Q: What does optB88-vdW//rev-vdW-DF2 give for Zn(C2H5)(acac)* on Mo(110) (acac: acetylacetonate) (remark: the same calculation in rev-vdW-DF2 missed its lab check on binding energies; some starts fell apart, so it may be short-lived)?
A: The Gibbs adsorption energy within the harmonic approximation at 200 °C and 10 Pa is -1.96 eV, the Gibbs adsorption energy within the harmonic approximation at 300 °C and 10 Pa is -1.64 eV and the Gibbs adsorption energy within the harmonic approximation at 400 °C and 10 Pa is -1.32 eV.